Calculated properties

A (100) slab of ZrMnS$_{3}$ (P2$_{1}$/m) (13.9 Å thick film) was studied in optB86b-vdW, where its electronic DOS in a window of about ±0.2 eV centered on the Fermi energy equals 0.376 states/eV per atom, its spin polarization near the Fermi level equals 26.83 % and its largest atomic spin magnetic moment equals 4.171 μB.
The (11-20) surface of SrAu3 (R-3m) (11.7 Å film) was studied in r2SCAN+SOC, where its electronic DOS in a window of about ±0.2 eV centered on the Fermi energy equals 0.327 states/eV per atom.
Within r²SCAN, a (100)-oriented film of NiCo$_{2}$Ta (around 9 angstroms thick, outermost cobalt swapped out for iridium) is found to have an electronic DOS in a window of about ±0.2 eV centered on the Fermi energy of 0.669 states/eV per atom, a spin polarization near the Fermi level of -22.94 % and a largest atomic spin magnetic moment of 1.676 μB.
Within LDA, a (11$\bar{2}$0) slab of β-USi$_{2}$ (4.0 Å thick film) is found to have an electronic DOS in a window of about ±0.2 eV centered on the Fermi energy of 2.275 states/eV per atom, a spin polarization near the Fermi level of 77.71 % and a largest atomic spin magnetic moment of 1.708 μB.
Within HSEsol, CoMnS$_{2}$ (P$\bar{4}$m2) is found to have an electronic DOS in a window of about ±0.2 eV centered on the Fermi energy of 0.182 states/eV per atom and a mean carrier speed at the Fermi energy of 5.764 10⁵ m/s.
Within LDA, HgCu$_{2}$SiSeTe$_{3}$ (Cm) is found to have an electronic DOS in a window of about ±0.2 eV centered on the Fermi energy of 0.035 states/eV per atom.
A (100)-oriented film of CrP$_{2}$ (around 7 angstroms thick, outermost chromium swapped out for molybdenum) was studied in MS0, where its electronic DOS in a window of about ±0.2 eV centered on the Fermi energy equals 0.478 states/eV per atom.
A (311) slab of Ag (Fm$\bar{3}$m) (9.8 Å thick film) was studied in SCC-DFTB (tight binding), where its electronic DOS in a window of about ±0.2 eV centered on the Fermi energy equals 0.347 states/eV per atom.
A (110) slab of Pt$_{2}$Ta (I4/mmm) (9.5 Å thick film) was studied in r²SCAN, where its electronic DOS in a window of about ±0.2 eV centered on the Fermi energy equals 0.508 states/eV per atom.
A (110) slab of SnCa$_{2}$Ba (Cmcm) (9.5 Å thick film) was studied in r²SCAN, where its electronic DOS in a window of about ±0.2 eV centered on the Fermi energy equals 0.810 states/eV per atom.
A (110) slab of Al$_{4}$Au$_{3}$Ca$_{2}$Si$_{2}$ (Cmmm) (4.1 Å thick film) was studied in MS0 (remark: doubtful), where its electronic DOS in a window of about ±0.2 eV centered on the Fermi energy equals 0.355 states/eV per atom.
Mo$_{2}$W$_{3}$Nb$_{3}$ (Immm) was studied in HSE12, where its electronic DOS in a window of about ±0.2 eV centered on the Fermi energy equals 0.378 states/eV per atom.